Relaxed structures from a DFT study of interstitial Cu at the Sb core of the 30° Shockley partial in GaSb (F-43m)

They can include metastable forms and reference structures, such as a clean host or a free molecule. Learned potentials proposed many of the starting structures, and made any amorphous part.

The defect in the dipole's cell (CuGa288Sb288), relaxed in r2SCAN:
577
Lattice="23.1983 -21.2788 1.0439 21.9976 21.2788 -0.9209 0 0 17.3492" pbc="T T T"
Sb 13.517 10.175 -0.39
Ga 16.041 11.05 -0.251
Ga 31.08 11.091 -0.307
Sb 18.6 6.633 -0.2
Sb 26.132 6.629 -0.165
Ga 21.11 7.51 -0.164
Ga 28.627 7.515 -0.22
Sb 21.087 10.168 -0.178
Sb 28.597 10.169 -0.224
Ga 23.594 11.051 -0.172
Sb 16.071 13.715 -0.22
Ga 26.107 14.6 -0.161
Ga 18.658 3.976 -0.127
Ga 26.203 3.975 -0.106
Sb 23.604 13.71 -0.133
Ga 18.593 14.593 -0.146
Sb 18.66 17.252 -0.055
Sb 26.15 17.258 -0.083
Ga 23.836 0.433 0.046
Ga 21.182 18.152 -0.029
Sb 13.886 -0.451 0.139
Ga 16.371 0.433 0.09
Ga 14.003 -3.109 0.289
Ga 29.068 -3.096 0.264
Sb 31.695 -7.504 0.432
Sb 34.229 -3.879 0.433
Ga 11.584 -6.695 0.55
Ga 34.213 -6.566 0.534
Sb 11.538 -4.047 0.502
Sb 9.08 -7.552 0.65
Ga 6.652 -3.119 0.772
Ga 36.774 -3.04 0.93
Sb 6.792 -0.452 0.939
Ga 4.329 0.457 1.058
Cu 10.885 -1.153 1.245
Sb 44.589 -0.46 1.181
Ga 42.116 0.446 1.25
Sb 4.58 3.115 1.307
Sb 36.935 -0.395 1.413
Ga 7.125 3.995 1.37
Sb 7.184 6.656 1.473
Ga 37.319 4.054 1.625
Sb 37.358 6.692 1.661
Ga 9.722 7.497 1.683
Sb 12.32 3.02 1.823
Sb 34.833 3.219 1.828
Ga 32.363 7.57 1.801
Sb 32.343 10.209 1.828
Ga 12.257 11.095 1.75
Ga 14.838 3.945 1.946
Sb 14.799 6.614 1.862
Sb 29.889 6.638 1.937
Sb 17.307 10.168 1.932
Ga 29.949 3.982 2.006
Sb 22.374 6.626 2.012
Ga 17.317 7.505 1.953
Ga 24.875 7.507 2.004
Sb 24.845 10.162 1.993
Ga 19.822 11.049 1.987
Ga 27.343 11.046 1.954
Sb 19.841 13.71 2.026
Sb 27.339 13.699 1.993
Ga 22.352 14.597 2.044
Sb 32.522 -0.437 2.13
Sb 19.941 3.09 2.062
Sb 27.464 3.09 2.065
Ga 22.441 3.971 2.075
Sb 22.408 17.256 2.133
Ga 24.917 18.158 2.11
Sb 25.135 -0.453 2.208
Ga 20.108 0.439 2.226
Ga 27.626 0.435 2.167
Ga 22.768 -17.268 2.349
Sb 17.628 -0.453 2.268
Ga 12.545 0.403 2.321
Sb 20.264 -18.167 2.385
Sb 22.838 -14.612 2.432
Ga 25.349 -13.725 2.441
Ga 22.833 -6.641 2.439
Sb 22.772 -3.986 2.366
Ga 17.743 -3.106 2.385
Ga 25.274 -3.106 2.372
Ga 17.852 -13.708 2.497
Sb 17.857 -11.058 2.521
Sb 25.373 -11.066 2.473
Ga 20.355 -10.176 2.474
Ga 27.888 -10.187 2.519
Sb 20.332 -7.523 2.454
Sb 27.881 -7.527 2.492
Ga 15.316 -6.651 2.529
Sb 15.255 -3.997 2.461
Sb 30.355 -3.98 2.476
Ga 32.864 -3.055 2.529
Ga 12.853 -10.217 2.649
Ga 30.396 -6.64 2.574
Sb 32.944 -11.1 2.681
Sb 12.84 -7.577 2.682
Sb 35.478 -7.503 2.738
Ga 34.81 0.706 2.664
Ga 7.834 -6.694 2.843
Ga 10.305 -3.153 2.764
Sb 7.837 -4.051 2.916
Ga 38.01 -6.656 2.981
Sb 38.065 -3.994 3.072
Ga 8.057 0.447 3.12
Ga 40.613 -3.13 3.165
Sb 3.062 -0.45 3.206
Ga 0.586 0.453 3.272
Sb 40.887 -0.475 3.404
Ga 38.42 0.39 3.512
Sb 8.383 3.082 3.546
Sb 10.384 -0.605 3.674
Sb 38.54 3.081 3.737
Ga 36.115 7.561 3.847
Ga 10.961 3.876 3.91
Sb 10.986 6.569 3.888
Sb 13.514 10.174 3.947
Ga 33.628 4.172 3.988
Sb 33.592 6.78 3.981
Ga 13.506 7.492 4.001
Ga 31.094 11.054 4.026
Sb 18.598 6.628 4.137
Ga 28.634 7.516 4.113
Sb 28.599 10.166 4.11
Ga 16.036 11.056 4.088
Sb 16.059 13.724 4.122
Sb 16.155 3.074 4.153
Sb 31.211 3.092 4.158
Ga 18.661 3.972 4.209
Ga 26.204 3.969 4.229
Sb 26.14 6.625 4.169
Ga 21.108 7.508 4.173
Sb 21.085 10.165 4.157
Ga 23.592 11.049 4.165
Sb 23.6 13.708 4.202
Ga 18.583 14.595 4.198
Ga 26.103 14.597 4.175
Ga 31.28 0.41 4.309
Sb 23.713 3.087 4.253
Sb 18.64 17.255 4.296
Sb 26.144 17.255 4.256
Ga 21.159 18.153 4.314
Sb 21.397 -0.45 4.39
Sb 28.811 -0.455 4.389
Ga 16.373 0.43 4.43
Ga 23.882 0.434 4.369
Sb 24 -18.162 4.512
Ga 26.523 -17.263 4.523
Ga 21.509 -3.104 4.523
Sb 13.897 -0.47 4.505
Ga 19.022 -17.274 4.571
Sb 19.087 -14.616 4.647
Sb 26.598 -14.605 4.613
Ga 21.587 -13.726 4.608
Sb 21.604 -11.068 4.639
Ga 24.11 -10.184 4.638
Sb 24.093 -7.527 4.617
Ga 26.603 -6.65 4.645
Ga 19.079 -6.645 4.624
Sb 19.017 -3.993 4.551
Sb 26.546 -3.994 4.564
Ga 14.017 -3.124 4.645
Ga 29.053 -3.1 4.607
Ga 29.124 -13.726 4.678
Sb 29.158 -11.061 4.702
Ga 16.608 -10.18 4.699
Sb 16.586 -7.531 4.683
Sb 14.121 -11.085 4.79
Ga 31.685 -10.181 4.822
Sb 31.699 -7.503 4.768
Sb 34.247 -3.882 4.767
Ga 11.591 -6.731 4.877
Ga 34.22 -6.568 4.867
Sb 11.569 -4.096 4.869
Sb 9.085 -7.582 4.984
Ga 6.641 -3.108 5.115
Ga 36.815 -3.082 5.246
Ga 34.897 0.7 5.177
Sb 6.752 -0.436 5.266
Ga 4.295 0.468 5.397
Sb 44.516 -0.456 5.55
Ga 42.036 0.446 5.635
Sb 4.571 3.121 5.646
Sb 37.179 -0.464 5.697
Ga 7.121 3.994 5.707
Sb 7.181 6.654 5.814
Ga 37.346 4.057 5.918
Sb 37.368 6.692 5.992
Ga 9.719 7.497 6.018
Sb 34.874 3.198 6.078
Ga 12.254 11.095 6.087
Sb 12.313 3.009 6.159
Sb 14.796 6.607 6.197
Ga 32.356 7.572 6.187
Sb 32.344 10.207 6.189
Ga 14.837 3.936 6.28
Ga 29.94 3.983 6.306
Sb 22.377 6.626 6.347
Sb 29.882 6.638 6.277
Ga 17.315 7.499 6.289
Ga 24.878 7.504 6.336
Sb 17.305 10.163 6.265
Sb 24.842 10.158 6.328
Ga 19.821 11.042 6.323
Ga 27.341 11.036 6.29
Sb 27.331 13.686 6.328
Sb 32.746 -0.38 6.413
Sb 19.95 3.09 6.396
Sb 27.457 3.088 6.405
Ga 22.448 3.971 6.411
Sb 19.84 13.701 6.36
Ga 22.349 14.591 6.379
Ga 24.903 18.154 6.44
Ga 20.152 0.441 6.546
Ga 27.579 0.434 6.548
Sb 22.4 17.249 6.465
Sb 17.684 -0.46 6.575
Sb 25.103 -0.457 6.573
Sb 20.246 -18.166 6.729
Ga 22.754 -17.265 6.692
Sb 22.77 -3.99 6.707
Ga 17.768 -3.114 6.718
Ga 25.271 -3.109 6.712
Ga 12.606 0.393 6.691
Sb 22.83 -14.608 6.773
Ga 17.859 -13.707 6.828
Ga 25.342 -13.718 6.782
Sb 25.372 -11.059 6.811
Ga 20.357 -10.178 6.813
Sb 20.333 -7.525 6.797
Sb 27.889 -7.516 6.829
Ga 22.833 -6.644 6.78
Sb 15.289 -4.02 6.793
Sb 30.377 -3.957 6.807
Sb 17.86 -11.058 6.859
Ga 27.89 -10.178 6.859
Ga 15.334 -6.672 6.863
Ga 30.408 -6.623 6.907
Ga 32.892 -3.016 6.852
Sb 32.942 -11.1 7.019
Ga 12.865 -10.257 6.979
Sb 12.867 -7.629 6.99
Sb 35.472 -7.503 7.08
Ga 10.329 -3.282 7.093
Ga 7.824 -6.714 7.167
Sb 7.824 -4.074 7.247
Ga 38.001 -6.653 7.332
Sb 38.044 -3.988 7.44
Ga 40.585 -3.116 7.516
Sb 3.038 -0.455 7.53
Ga 7.929 0.464 7.484
Ga 0.582 0.46 7.594
Sb 10.304 -0.679 7.668
Sb 40.764 -0.452 7.798
Ga 38.277 0.483 7.949
Sb 8.39 3.08 7.883
Sb 38.508 3.143 8.092
Sb 10.983 6.571 8.224
Ga 36.12 7.541 8.189
Ga 10.979 3.88 8.251
Ga 33.643 4.006 8.302
Sb 33.628 6.661 8.309
Ga 13.507 7.493 8.335
Sb 13.515 10.174 8.282
Sb 28.595 10.158 8.448
Ga 16.039 11.048 8.423
Ga 31.079 11.069 8.362
Sb 16.169 3.081 8.485
Sb 31.176 3.118 8.486
Ga 18.671 3.978 8.542
Sb 18.603 6.634 8.472
Sb 26.131 6.626 8.509
Ga 21.113 7.51 8.509
Ga 28.626 7.506 8.453
Sb 21.085 10.166 8.495
Ga 23.592 11.047 8.502
Sb 16.067 13.713 8.455
Sb 23.595 13.704 8.54
Ga 18.588 14.591 8.529
Ga 26.096 14.591 8.509
Ga 31.405 0.475 8.557
Sb 23.712 3.085 8.594
Ga 26.204 3.973 8.568
Sb 26.124 17.247 8.587
Sb 18.65 17.25 8.621
Ga 21.168 18.151 8.649
Sb 21.368 -0.452 8.748
Sb 28.912 -0.446 8.69
Ga 16.465 0.443 8.728
Ga 23.849 0.433 8.727
Sb 23.999 -18.158 8.848
Sb 14.021 -0.487 8.79
Ga 19.015 -17.268 8.918
Ga 26.52 -17.255 8.86
Sb 19.018 -3.995 8.897
Sb 26.555 -3.985 8.901
Ga 21.508 -3.106 8.866
Ga 29.066 -3.097 8.939
Sb 19.08 -14.61 8.99
Sb 26.596 -14.6 8.95
Ga 21.582 -13.723 8.951
Ga 29.123 -13.728 9.019
Sb 21.605 -11.065 8.98
Sb 29.157 -11.062 9.041
Ga 16.603 -10.193 9.041
Ga 24.111 -10.181 8.978
Sb 16.582 -7.543 9.03
Sb 24.099 -7.523 8.956
Ga 19.075 -6.649 8.967
Ga 26.609 -6.643 8.982
Ga 14.042 -3.148 8.964
Sb 14.113 -11.097 9.141
Sb 31.693 -7.501 9.106
Sb 34.228 -3.878 9.108
Ga 31.682 -10.179 9.159
Ga 11.617 -6.831 9.178
Ga 34.212 -6.565 9.208
Sb 11.63 -4.219 9.156
Sb 9.082 -7.578 9.313
Ga 6.616 -3.128 9.44
Ga 36.774 -3.038 9.605
Sb 6.657 -0.452 9.611
Ga 4.218 0.479 9.731
Sb 44.559 -0.46 9.876
Ga 42.093 0.447 9.937
Sb 4.566 3.122 9.982
Ga 7.128 3.98 10.05
Sb 36.939 -0.394 10.09
Sb 7.181 6.646 10.153
Ga 37.319 4.054 10.308
Sb 37.358 6.692 10.351
Ga 9.719 7.498 10.355
Ga 12.256 11.094 10.424
Sb 12.359 3.039 10.486
Sb 34.833 3.219 10.506
Sb 14.81 6.63 10.53
Ga 32.362 7.565 10.475
Sb 32.344 10.203 10.502
Sb 10.36 -0.683 10.631
Ga 14.866 3.968 10.613
Sb 29.888 6.635 10.613
Ga 17.327 7.513 10.626
Sb 17.31 10.173 10.605
Ga 27.343 11.04 10.625
Sb 19.944 3.091 10.736
Sb 27.463 3.089 10.741
Ga 22.444 3.971 10.749
Ga 29.949 3.98 10.682
Sb 22.375 6.626 10.686
Ga 24.876 7.506 10.679
Sb 24.844 10.16 10.667
Ga 19.825 11.051 10.661
Sb 19.84 13.71 10.701
Sb 27.336 13.691 10.659
Ga 22.351 14.595 10.719
Sb 32.523 -0.436 10.807
Ga 27.626 0.435 10.846
Sb 22.4 17.253 10.808
Ga 24.905 18.153 10.781
Sb 17.638 -0.454 10.945
Sb 25.135 -0.453 10.893
Ga 12.731 0.425 10.892
Ga 20.115 0.441 10.907
Ga 22.759 -17.264 11.029
Sb 22.774 -3.987 11.047
Sb 20.256 -18.166 11.064
Sb 22.832 -14.608 11.111
Ga 25.342 -13.721 11.122
Sb 20.334 -7.524 11.137
Ga 22.835 -6.642 11.118
Sb 15.285 -4.016 11.138
Ga 17.763 -3.109 11.06
Ga 25.276 -3.106 11.05
Ga 17.851 -13.709 11.176
Sb 17.857 -11.059 11.203
Sb 25.37 -11.063 11.151
Ga 20.355 -10.177 11.154
Ga 27.886 -10.183 11.197
Sb 27.879 -7.524 11.169
Ga 15.325 -6.668 11.203
Ga 30.395 -6.639 11.249
Sb 30.354 -3.979 11.151
Ga 32.864 -3.054 11.205
Ga 12.86 -10.24 11.331
Ga 10.341 -3.266 11.252
Ga 34.812 0.706 11.341
Sb 32.942 -11.099 11.354
Sb 12.853 -7.607 11.355
Sb 35.477 -7.504 11.412
Ga 7.831 -6.709 11.501
Sb 7.843 -4.067 11.556
Ga 38.009 -6.657 11.656
Sb 38.064 -3.995 11.749
Ga 8.119 0.437 11.674
Ga 40.611 -3.131 11.845
Sb 3.038 -0.457 11.896
Ga 0.569 0.456 11.963
Sb 40.882 -0.477 12.093
Ga 38.417 0.388 12.197
Sb 8.438 3.06 12.203
Sb 38.539 3.079 12.418
Ga 36.111 7.575 12.536
Ga 11.005 3.889 12.581
Sb 10.995 6.578 12.555
Sb 13.518 10.179 12.621
Ga 33.628 4.176 12.665
Sb 33.591 6.784 12.66
Ga 13.516 7.499 12.673
Ga 31.095 11.058 12.697
Sb 16.155 3.088 12.827
Sb 31.211 3.094 12.835
Sb 18.599 6.631 12.811
Sb 26.14 6.626 12.845
Ga 21.109 7.509 12.847
Ga 28.634 7.519 12.787
Sb 21.087 10.167 12.832
Sb 28.599 10.17 12.784
Ga 16.04 11.059 12.762
Ga 23.594 11.05 12.839
Sb 16.062 13.727 12.797
Ga 26.11 14.597 12.845
Sb 23.711 3.088 12.93
Ga 18.664 3.973 12.884
Ga 26.203 3.97 12.905
Sb 23.606 13.709 12.875
Ga 18.586 14.596 12.874
Sb 26.155 17.256 12.917
Ga 31.282 0.412 12.986
Sb 18.644 17.255 12.973
Ga 21.165 18.152 12.994
Sb 13.849 -0.478 13.136
Sb 28.813 -0.454 13.067
Sb 21.382 -0.448 13.079
Ga 16.33 0.441 13.076
Ga 23.871 0.435 13.052
Sb 23.998 -18.16 13.188
Ga 26.523 -17.262 13.203
Sb 19.015 -3.988 13.237
Sb 26.547 -3.993 13.242
Ga 21.507 -3.102 13.204
Ga 19.019 -17.273 13.251
Sb 19.086 -14.615 13.327
Sb 26.598 -14.605 13.291
Ga 21.586 -13.725 13.289
Sb 21.604 -11.067 13.319
Ga 24.109 -10.183 13.317
Sb 24.094 -7.527 13.296
Ga 19.074 -6.641 13.305
Ga 26.603 -6.648 13.322
Ga 14.015 -3.13 13.291
Ga 29.054 -3.1 13.284
Ga 29.125 -13.729 13.355
Sb 29.159 -11.062 13.377
Ga 16.604 -10.177 13.381
Sb 16.58 -7.528 13.37
Sb 31.699 -7.504 13.442
Sb 34.246 -3.883 13.443
Sb 14.113 -11.067 13.491
Ga 31.685 -10.182 13.497
Ga 11.57 -6.687 13.501
Ga 34.22 -6.569 13.543
Sb 11.546 -4.04 13.457
Sb 9.08 -7.575 13.65
Ga 6.662 -3.132 13.768
Ga 36.814 -3.085 13.922
Sb 6.891 -0.466 13.882
Ga 34.895 0.701 13.854
Ga 4.403 0.452 14.011
Sb 44.524 -0.458 14.243
Ga 42.042 0.445 14.322
Sb 4.596 3.109 14.308
Sb 37.173 -0.467 14.377
Ga 7.146 3.971 14.371
Sb 7.194 6.639 14.477
Ga 37.344 4.059 14.596
Sb 37.367 6.695 14.672
Ga 9.726 7.495 14.691
Sb 12.332 3.042 14.831
Sb 34.874 3.199 14.755
Ga 12.257 11.094 14.763
Sb 14.804 6.624 14.873
Ga 32.356 7.586 14.863
Sb 17.311 10.171 14.94
Sb 32.34 10.224 14.867
Ga 14.849 3.959 14.959
Ga 29.941 3.99 14.981
Sb 22.374 6.625 15.023
Sb 29.883 6.646 14.953
Ga 17.322 7.509 14.964
Ga 24.876 7.504 15.012
Sb 24.842 10.159 15.004
Ga 19.827 11.048 14.998
Ga 27.341 11.038 14.965
Sb 19.85 13.707 15.035
Sb 27.332 13.688 15.003
Sb 32.746 -0.38 15.089
Sb 19.941 3.091 15.075
Sb 27.458 3.092 15.081
Ga 22.442 3.97 15.088
Ga 22.361 14.597 15.053
Sb 22.423 17.256 15.138
Ga 24.934 18.16 15.112
Sb 25.102 -0.455 15.249
Ga 20.095 0.439 15.223
Ga 27.579 0.437 15.224
Sb 17.605 -0.447 15.258
Ga 12.58 0.423 15.28
Sb 20.25 -18.167 15.405
Ga 22.759 -17.268 15.369
Sb 22.833 -14.611 15.45
Sb 22.768 -3.988 15.386
Ga 17.744 -3.1 15.392
Ga 25.269 -3.108 15.389
Ga 17.858 -13.704 15.507
Ga 25.344 -13.721 15.46
Sb 17.858 -11.055 15.538
Sb 25.375 -11.061 15.487
Ga 20.356 -10.175 15.491
Ga 27.891 -10.178 15.533
Sb 20.33 -7.522 15.474
Sb 27.891 -7.516 15.504
Ga 15.311 -6.649 15.538
Ga 22.831 -6.642 15.456
Sb 15.26 -3.997 15.471
Sb 30.379 -3.958 15.482
Ga 32.893 -3.016 15.527
Ga 30.41 -6.624 15.582
Sb 32.945 -11.102 15.692
Ga 12.842 -10.179 15.661
Sb 12.816 -7.529 15.676
Ga 10.304 -3.231 15.659
Sb 35.473 -7.504 15.755
Ga 7.826 -6.713 15.843
Sb 7.828 -4.077 15.913
Ga 38.002 -6.654 16.007
Sb 38.046 -3.989 16.115
Ga 8.036 0.459 16.129
Ga 40.589 -3.118 16.192
Sb 10.378 -0.675 16.187
Sb 3.139 -0.45 16.182
Ga 0.656 0.451 16.257
Sb 40.764 -0.454 16.476
Ga 38.277 0.481 16.624
Sb 8.401 3.081 16.56
Sb 38.511 3.14 16.764
Ga 10.979 3.882 16.928
Sb 10.988 6.573 16.899
Ga 36.112 7.563 16.857
Ga 33.642 4.011 16.976
Sb 33.626 6.668 16.983
Ga 13.509 7.495 17.014
Ga 31.406 0.478 17.23
Sb 16.154 3.08 17.168
Sb 31.176 3.121 17.16
Sb 23.71 3.087 17.269
Sb 21.35 -0.45 17.412
Sb 28.914 -0.446 17.363
Sb 24.016 -18.163 17.517
Ga 26.539 -17.27 17.53
Ga 21.495 -3.103 17.539
Ga 19.018 -17.269 17.592
Sb 26.607 -14.611 17.621
Ga 21.585 -13.724 17.625
Sb 24.1 -7.523 17.629
Ga 19.063 -6.642 17.638
Sb 19 -3.987 17.569
Sb 26.557 -3.985 17.575
Sb 19.083 -14.611 17.664
Ga 29.132 -13.733 17.682
Sb 21.607 -11.066 17.653
Sb 29.161 -11.066 17.71
Ga 16.596 -10.181 17.714
Ga 24.113 -10.181 17.652
Sb 16.568 -7.529 17.701
Ga 26.611 -6.643 17.656
Sb 14.101 -11.068 17.805
Ga 31.685 -10.182 17.833
